First-principles data

gaseous WOCl3, name: trichlorooxotungsten | ωB97M-V//ωB97X-D3(BJ) | W 5d share of the extra electron's orbital in the relaxed anion: 64 % | Cl 3p share of the extra electron's orbital in the relaxed anion: 20 % | O 2p share of the extra electron's orbital in the relaxed anion: 6 % | W 6s share of the extra electron's orbital in the relaxed anion: 6 % | share of the extra electron's orbital in the relaxed anion that lies outside the free atoms' occupied shells: 4 % | root-mean-square radius of the extra electron's orbital in the relaxed anion: 1.7 Å